Calculated properties

Crystal & System & Method & Remark & E_ads before reaction (negative = bound) [eV] & Reaction energy from separated reactants to separated products [eV] & ΔE_rxn from separated reactants to products still adsorbed on the surface [eV] & E_des of the gas-phase product [eV] \\
\hline
α-cristobalite SiO2(101) with 4.9 single silanols per nm² & reaction Si-O-H* + AlMe3 → Si-O-AlMe2* + CH4 (next cycle's ligand exchange; following O-H* + SiCl4 → O-SiCl3* + HCl and then O-SiCl3* + H2O → O-SiCl2(OH)* + HCl and then O-SiCl2(OH)* + H2O → O-SiCl(OH)2* + HCl and then O-SiCl(OH)2* + H2O → O-Si(OH)3* + HCl; the grafted Si is bonded to one O of the surface), 1.63 nm² cell & HSE06-D3(BJ)//r2SCAN+rVV10 with a CCSD(T) cluster correction & not checked against measurements & -1.21 & -2.16 & -2.31 & 0.14 \\